Simulation summary

Q: What does vdW-DF give for cubic AlLuNiRe in F-43m (remark: doubtful: it includes the strain energy of another functional's geometry)?
A: The energy of formation is -0.05 eV per atom.

Q: What does PET-OMat-S+D3(BJ) (machine-learned potential) give for rhombohedral BiSSbTe2 in R3m (remark: without LO-TO splitting)?
A: The top optical phonon is 207 cm⁻¹.

Task: estimate the DFT-PBE result for the (11-20) face of hexagonal MgO2Zn in P-6m2 (7.0 Å slab).
Answer: electron affinity 3.58 eV

Q: What does DFT (r2SCAN) give for a neutral vacant Ni site in Ni3Sn-type Ni3Zr (24 atoms per supercell)?
A: The mean outward shift of the defect site's first shell of neighbours is -0.006 Å and the largest shift of a host atom is 0.084 Å.

Q: What does PET-OMat-S (machine-learned potential) give for the (11-20) surface of MgCuZnO3 in P3m1 (8.0 Å film)?
A: The surface energy is 0.90 J/m².

Q: What does DFT-PBEsol give for N replacing O (2-fold site) in orthorhombic Au2O3 in Fdd2 (1 in every 18 substituted)?
A: The substitution energy is 2.97 eV.

Task: estimate the DFT-PBEsol result for trigonal InLiTe2 in P3m1.
Answer: energy of formation -0.51 eV per atom

Task: estimate the MACE-MPA-0+D3(BJ) (machine-learned potential) result for a 2D sheet of trigonal GaInS2 in P-3m1 (2 layers thick).
Answer: cleavage energy 0.28 J/m²

Q: What does hybrid DFT (HSE06) give for a 2D sheet of trigonal Ge2Sc2Se5 in P-3m1 (2 layers thick)?
A: The electron affinity is 4.73 eV.

Q: What does PET-OMat-S+D3(BJ) (machine-learned potential) give for monoclinic BiSbSeTe2 in C2/m (remark: without LO-TO splitting)?
A: The top optical phonon is 167 cm⁻¹.

Q: What does PBEsol+D3 give for a sheet of BiSbTe3 in P21/m (2 layers)?
A: The calculated smallest direct gap is 0.524 eV.

Task: estimate the DFT-PBEsol result for the (11-20) face of rhombohedral N2SiZn in R3m (4.6 Å slab).
Answer: electron affinity 4.56 eV

Q: What does DFT-PBEsol give for a neutral vacant C site (next to 3 Si and 1 Ti) in hexagonal C2SiTi in P6_3mc (32 atoms per supercell) (remark: doubtful: the moment doesn't fit the electron count, so bands are partly filled on this k-mesh)?
A: The calculated gap between filled and empty levels is 0.000 eV.

Task: estimate the DFT-PBE result for Ta replacing W in cubic Cu4TiW in F-43m (12.5% Ta doping).
Answer: lattice constant a 6.852 Å, mean distance from the doped site to its 16 nearest neighbours 2.896 Å and change in volume per atom 0.468 %

Q: What does DFT-PBEsol give for the (110) face of tetragonal PtZnZr2 in P4mm (4.7 Å slab)?
A: The surface energy is 1.56 J/m².

Q: What does DFT-PBE give for a neutral vacant Au site in L12 Au3Pt in Pm-3m (platinum-rich, 32 atoms/cell) (remark: doubtful: it includes the strain energy of another functional's geometry)?
A: The defect formation energy is 1.26 eV.